Computed values

crystal  space group  system  theory  remark  result  lab value
V₂AlGaO₆  R3, #146  -  r2SCAN  -  net magnetic moment 0.40 μB per atom  -
BiSbTe₃  P2/m, #10  ultrathin sheet, number of layers: 1  r2SCAN+D4  doubtful: it includes the strain energy of another functional's geometry  formation energy -0.15 eV per atom  -
PbSe  Cmcm  sheet, 1 layer  rev-vdW-DF2  -  formation energy -0.40 eV per atom  -
GeSnO₄  Cmmm, #65  P_{O} (next to 2 Ge and 1 Sn), site fraction 1/16  r2SCAN  -  net spin moment of the cell 1 μB; largest spin moment on one atom 0.430 μB  -
alpha-V2O5  Pmmn  (010) surface, 17.5 Å film  r2SCAN  -  mean distance to the nearest neighbour 1.697 Å; distance between the film's outermost nuclei 15.96 Å; shortest distance between two atoms 1.590 Å  -
RuCuAl₂  P4/mmm, #123  (110) surface plane, film 6.4 angstroms in thickness  LDA  -  work function 4.86 eV  -
BAlP₂  R3m, #160  (11-20) surface plane, film 7.0 angstroms in thickness  HSE06  -  electron affinity 4.34 eV  -
AlB₅N₆  P31m, #157  -  PBEsol  -  density 3.486 g/cm³; mean distance to the nearest neighbour 1.588 Å; lattice constant a 4.592 Å; lattice constant c 4.305 Å; mean distance from Al to its 4 nearest neighbours 1.834 Å; mean distance from B to its 4 nearest neighbours 1.585 Å  -
CsCl (caesium chloride)  Pm-3m, #221  -  PBE+D4  -  formation energy -2.10 eV per atom  formation enthalpy = -443.04 kJ/mol, or -2.2959 eV/atom (298 K)
BaNa₂S₂  P-3m1, #164  Sᵢ⁰, supercell of 30 atoms  HSE06@PBE  -  calculated widest gap near the Fermi level 3.584 eV; calculated gap between filled and empty levels 3.584 eV  -
germanium-I  -  (001) surface plane, 8.6 Å film with H-terminated surfaces  PBE  -  ionization potential 4.86 eV  -
ScNbSi₂  Pmc2₁, #26  (010) surface plane, film 5.2 angstroms in thickness  PBE  -  mean distance to the nearest neighbour 2.534 Å; distance between the film's outermost nuclei 4.302 Å; shortest distance between two atoms 2.402 Å  -
Fe2CoNi  P4/mmm  -  EAM (force field)  without LO-TO splitting  highest zone-center phonon frequency 297 cm⁻¹  -
SnZnS₂  R3m, #160  ultrathin sheet, number of layers: 1  rev-vdW-DF2  doubtful  electron affinity 4.50 eV  -
Sn₅SiGe₆  P31m, #157  -  PET-OMat-S (machine-learned potential)  -  bulk modulus 49 GPa  -
Bi₃SbSeSTe₄  -  Sb_{Bi}⁰ (next to 1 Se and 5 Te) in a sheet, pure-element reservoirs, 20-atom supercell  PET-OMat-S+D3(BJ) (machine-learned potential)  -  formation energy 0.20 eV  -